amorphous In-Ga-Zn-O (In:Ga:Zn = 1:1:4), Zn atom (bonded to 4 O; 3.44 Å from the defect) at an O vacancy holding one H (charge -1; as H on metal; the missing O was bonded to 4 Zn; nearest metals Zn at 1.9 Å, Zn at 2.1 Å, Zn at 2.1 Å, Zn at 2.8 Å and Zn at 3.0 Å)
functional: HSE06 on r2SCAN geometries
remark: such values missed their lab check; a learned potential made the glass; it may ionize in a larger cell; metals trap two of the electrons, and in HSE06 such forms are almost never as stable as charge +1
QCC C_Q for Zn-67: 24.5 MHz

the reaction CH2C(O)CHC(CH)O* → CH2C(O)CHC(C)O* + H* on Ru(10-11)
functional: harmonic transition-state theory on rev-vdW-DF2
remark: this method missed its lab check on barriers
decadic logarithm of the forward rate coefficient in s⁻¹ at 200 °C: 9.4
decadic logarithm of the forward rate coefficient in s⁻¹ at 300 °C: 10.2
decadic logarithm of the forward rate coefficient in s⁻¹ at 400 °C: 10.7
log10 of the reverse rate coefficient in s⁻¹ per surface site at 300 °C, for unit coverages of the reacting species: 5.6

NHN* → N$_2$* + H* on N/Ti-terminated TiN(100)
functional: harmonic transition-state theory on RPBE//rev-vdW-DF2
remark: the saddle is mainly another motion than the bond's breaking
decadic logarithm of the forward rate coefficient in s⁻¹ at 200 °C: 9.4
decadic logarithm of the forward rate coefficient in s⁻¹ at 300 °C: 10.2
decadic logarithm of the forward rate coefficient in s⁻¹ at 400 °C: 10.7
log10 of the reverse rate coefficient in s⁻¹ per surface site at 300 °C, for unit coverages of the reacting species: 1.4

gas-phase reaction Al(CH3CH(CH3)O)Cl2 → Al(CH3CH(CH3)O)Cl + Cl
functional: r2SCAN+rVV10//PBE0-D3(BJ)
remark: not checked against measurements
298 K enthalpy of reaction: 481.9 kJ/mol

LiNbO3-type LiTaO$_3$, interstitial Al (Al$_\text{i}$), each chemical potential set to the energy per atom of the pure element
functional: HSE06 hybrid DFT
remark: a lower state may be missing; the guest may have taken a host atom's site; not checked against measurements
defect formation enthalpy with the Fermi energy at midgap: -4.78 eV
thermodynamically stable charge state at E$_F$ = E$_{VBM}$ + E$_g$/2: 3 e
formation energy at the VBM for charge state +3: -13.02 eV
formation energy at the VBM for charge state +2: -7.92 eV

B-doped wurtzite AlN with B on 8.33% of cation sites, confined to alternate (0001) planes, Al$_{44}$B$_4$N$_{48}$ cell at its equilibrium lattice parameters
functional: DFT-LDA
piezoelectrically stiffened longitudinal sound velocity along the c axis: 11.15 km/s

polar orthorhombic (Pca2_1) Hf$_{0.5}$Zr$_{0.5}$O$_2$, Y on 3.12% of cation sites, Ga on 3.12% of cation sites, compensating O vacancies on 1.56% of O sites, zero external stress, one special quasi-random Hf$_{15}$Zr$_{15}$YGaO$_{63}$ cell, domain-wall-free switching with interchange of the spacer and polar layers
functional: HSE06 on r2SCAN+rVV10 geometries
remark: the band's highest image may be no saddle; another path to the same state is lower
calculated E$_g$ (at the transition state): 5.1 eV

wurtzite ZnO (P6$_3$mc), substitutional C impurity at the O site (C$_\text{O}$), charge -1, spin 1/2, about C1 symmetry, nucleus: Zn with 1 C at 1.96 Å and 3 O at 1.98 to 2.03 Å, 1.96 Å from the atom with the most spin
functional: PBEsol on HSE06 geometries
eQV_zz/h (⁶⁷Zn): -11.5 MHz
site spin magnetisation (Voronoi-cell integration): 0.075 electrons

(100) germanium with a 2×1 dimer reconstruction and every dimer atom singly H-terminated, etch step (*Ge)GeF3 + HF(g) → *GeH + GeF4(g) (HF breaking the last Ge-Ge back bond; once the site has reacted with 2 HF), computational cell spanning 1.28 nm² in the surface plane
functional: HSE06-D3(BJ)//r2SCAN+rVV10
remark: r2SCAN+rVV10 missed its lab check on barriers; a lower path may exist; may include the relief of strain in an etched pit
activation energy of the reverse reaction starting from the adsorbed products: 1.28 eV

dried amorphous SiO2, with strained, exposed Si and 1.4 free OH per nm², reaction SiH4 → SiH3* + H*, 1.45 nm² cell
functional: optB88-vdW//r2SCAN+rVV10
remark: r2SCAN+rVV10 missed its lab check on barriers; one patch of a glass that a learned potential made; the slab has a lower form
ΔE‡ (from the adsorbed state): 0.44 eV
TS energy relative to separated reactants: 0.02 eV

zinc blende InP, P self-interstitial (P$_\text{i}$), charge +2, spin 1/2, about C3v symmetry, nucleus: P with 1 P at 2.34 Å and 4 In at 2.63 to 2.75 Å, 2.34 Å from the atom with the most spin, mean of 3 alike
functional: PBEsol on HSE06 geometries
remark: this charge is never the stable one
site spin magnetisation (Voronoi-cell integration): 0.077 electrons

clean (110) facet of W, reaction MoO2(acac)2 → MoO2(acac)* + acac* (MoO2(acac)2 = bis(acetylacetonato)dioxomolybdenum), 1.48 nm² periodic slab, gas held at 10 Pa
functional: transition-state theory on rev-vdW-DF2//r2SCAN+rVV10
remark: this method missed its lab check on sticking probabilities; a higher saddle may lie on the way; other bonds change too; the adsorbed molecule has a nearly broken bond; with estimated vibrations
log10 of the surface reaction rate constant relative to the adsorbed state, k in s⁻¹, T = 250 °C: 7.4

Al (Fm-3m), Al-site Zn at the energy barrier top for 1/6[11-2] shear on (111)
functional: r2SCAN meta-GGA
remark: not checked against measurements
E$_{seg}$ at the site nearest the fault plane, negative for binding: -0.017 eV
change in fault energy per 1% of sites, estimated for a dilute random solid solution: -0.3 mJ/m²

gaseous BH(OMe), name: hydrido(methoxo)boron
functional: binary-encounter-Bethe (BEB) theory on Hartree-Fock orbitals with an ωB97M-V threshold
remark: not checked against measurements
k$_{ion}$ (Maxwellian electrons, k$_{BT}$ = 2 eV): 2.9e-16 m³/s
k$_{ion}$ (Maxwellian electrons, k$_{BT}$ = 3 eV): 1.7e-15 m³/s
k$_{ion}$ (Maxwellian electrons, k$_{BT}$ = 5 eV): 8.8e-15 m³/s
k$_{ion}$ (Maxwellian electrons, k$_{BT}$ = 10 eV): 4.3e-14 m³/s

aqueous conversion of [Mg(SO4)(H2O)5] (octahedral, singlet, ligand bound by 1 sulfuryl O) to [Mg(SO4)(H2O)4] (octahedral, singlet, ligand bound by 2 sulfuryl O), balanced by liquid water; ligand, in any protonation state: sulfate
functional: ωB97M-V/SMD//B3LYP-D4 with no outer waters
remark: not checked against measurements
ΔG° at 25 °C: 8.3 kJ/mol

amorphous HfO$_2$ surface carrying 6.7 × 10¹⁴ OH/cm², band of the bend of OH bonded to two Hf (the 5th highest in wavenumber of 5 such; one mode per cell), cell covering 1.2 square nanometres
functional: rev-vdW-DF2
remark: not checked against measurements; one small patch, and a learned potential made the glass
per-cell infrared absorption intensity for light polarized normal to the surface: 43 km/mol

w-GaN with a 180° domain wall on (11-20), armchair inversion domain wall, biaxial strain of -1% normal to the polar axis
functional: LDA on r2SCAN+rVV10 geometries
remark: not checked against measurements
domain wall energy density: 432 mJ/m²
domain-wall sideways-motion barrier per unit area (entire wall advancing one step): 351.5 mJ/m²

gas-phase dissociative electron attachment e⁻ + ZnH(tBu) → ZnH + tBu⁻
functional: PBE0-D3(BJ)//ωB97X-D3(BJ)
remark: not checked against measurements
thermodynamic threshold energy at 0 K: 2.58 eV

c-Si, interstitial As (As$_\text{i}$), most stable geometry for each charge state
functional: r2SCAN meta-GGA
V$_{rel}$ (q = -1, E$_F$ = VBM): 18.3 Å³
relaxation volume (charge state -1, electron reservoir at the CBM): 21.1 Å³
dE_f/dε_∥ ((001) biaxial strain, tension positive, charge state -1, E$_F$ = E$_{VBM}$): -140 meV/%
minimum ∂E$_{form}$/∂ε over orientations, uniaxial tension along [110] with lateral relaxation, charge state -1, Fermi level at E$_v$: -137 meV/%
strain coefficient of the formation energy (tension positive) for uniaxial loading along [110] with free lateral relaxation, most positive over orientations, charge -1, Fermi level at E$_V$: 8 meV/%

clean (111) facet of Cu, reaction [CH3S]* + HfCp(NMe2)3 → NMe2* + [CH3S]Hf(C5H5)(NMe2)2 (HfCp(NMe2)3 = (cyclopentadienyl)tris(dimethylamido)hafnium) at a full inhibitor layer of methanethiol (bound by MeSH → CH3S* + ½ H2; 6.1 per nm²), less one molecule per cell,, 1.48 nm² periodic slab, gas held at 10 Pa
functional: transition-state theory on r2SCAN+rVV10
remark: not checked against measurements; with estimated vibrations
log10(net TOF / s⁻¹) at 150 °C, without competing reactions: -11.1
log10(net TOF / s⁻¹) at 250 °C, without competing reactions: -8.7
log10(net TOF / s⁻¹) at 350 °C, without competing reactions: -7.5

InGaZnO$_4$ in the amorphous state, In atom (bonded to 5 O; 3.51 Å from the defect) at interstitial H (charge -1; as H on metal; nearest metals Ga at 1.6 Å, Ga at 2.1 Å, Zn at 3.3 Å, In at 3.3 Å and Ga at 3.3 Å)
functional: r2SCAN meta-GGA
remark: not checked against measurements; a learned potential made the glass; usually not the lowest form at this charge; without the cell's charged background, about 0.2 eV higher per unit of positive charge; with the core hole its sign may differ
initial-state ΔBE(In 1s) vs. the In mean in the defect-free film: 0.12 eV
initial-state ΔBE(In 1s) vs. the same atom without the defect: 0.06 eV

otherwise H-terminated Si(110), reaction SiH4(g) → SiH3* + H* (dissociative adsorption; SiH3 goes to the Ge atom and H to the Si atom) at two bonded surface atoms (bare Si and bare Ge), cell cross-section 1.25 nm² parallel to the surface
functional: HSE06-D3(BJ)//r2SCAN+rVV10 with a CCSD(T) cluster correction
remark: not checked against measurements
adsorption energy prior to reaction, negative for binding: -0.34 eV
reaction energy relative to the separated reactants: -2.12 eV

WC (P-6m2), free-standing (0001) slab, 1.85 nm thick,, 13-layer slab, W-terminated on both sides
functional: r2SCAN meta-GGA
remark: not checked against measurements
formation energy per atom relative to the bulk compound at 0 K (chemical potential of excess atoms taken from tungsten metal): 0.250 eV/atom
surface energy per nominal area at 0 K (excess atoms referenced to W metal): 3.54 J/m²

ZrO2/SiO2 on Si(001), Zr atom (bonded to 5 O at 1.90 to 2.21 Å; 2.8 Å into the amorphous ZrO2 from the SiO2/ZrO2 interface nearest the channel's lower face) in a stack
functional: PBEsol ΔSCF on HSE06 geometries
remark: atoms' shifts narrowly missed their lab check; one small model of the interface; a final state kept from drawing electrons into an empty level
zirconium 3d binding energy minus its average over the interior of the amorphous ZrO$_2$ layer: -0.04 eV
initial-state shift ΔE$_B$ of the Zr 3d level relative to its mean in the interior of the amorphous ZrO$_2$: -0.16 eV
ΔBE(Zr 3d) from final-state screening (vs. a-ZrO$_2$ interior average): 0.12 eV